DFT results

Calculations on orthorhombic TiWSi4 [#22] (-1.6% (001) biaxial strain) with PET-OMAD-S (machine-learned potential) yield a total energy per atom referenced to zero strain of 7.208 meV per atom and an average in-plane normal stress (+ tensile, − compressive) of -5.613 GPa.
Calculations on monoclinic Ge2SiN4 [#6] ([010] axis strained uniaxially by +1%) with PET-OMAD-S+D3(BJ) (machine-learned potential) yield a total energy per atom referenced to zero strain of 1.368 meV per atom and a tension-positive uniaxial stress of 3.795 GPa.
With Tersoff (force field), we obtain for tetragonal CSi3 [#115] (+1.5% [100]/[001] shear strain) (remark: doubtful: it relaxed to a cell whose proportions differ from the given one's by over 8%) a total energy per atom referenced to zero strain of 1.112 meV per atom and a τ of 1.665 GPa.
With PBEsol, we obtain for monoclinic ordered Si0.5Ge0.5 [#9] (-1% (010) biaxial strain) a total energy per atom referenced to zero strain of 2.433 meV per atom and an average in-plane normal stress (+ tensile, − compressive) of -1.838 GPa.
With MACE-MPA-0 (machine-learned potential), we obtain for Ba3Ti2SnO9 [Cmmm] (-3% biaxial strain in the (001) plane) a total energy per atom referenced to zero strain of 25.24 meV per atom and an average in-plane normal stress (+ tensile, − compressive) of -10.67 GPa.
Calculations on FePtNi6 [P4/mmm] (+1.12% shear strain between [100] and [001]) with EAM (force field) yield a total energy per atom referenced to zero strain of 0.510 meV per atom and a τ of 1.304 GPa.
With PBEsol, we obtain for ScAlN2 [I41/amd] (+1.6% biaxial strain in the (001) plane, other dimensions held) a total energy per atom referenced to zero strain of 6.809 meV per atom and an average in-plane normal stress (+ tensile, − compressive) of 7.258 GPa.
Calculations on orthorhombic Fe3CoPdNi7 [#25] (+0.75% (001) biaxial strain) with EAM (force field) yield a total energy per atom referenced to zero strain of 0.512 meV per atom and an average in-plane normal stress (+ tensile, − compressive) of 0.927 GPa.